First-principles data

At the PBEsol level, HfLi2S2Se (C2/m) shows a mean distance from the Li site to its 7 nearest neighbours of 2.852 Å.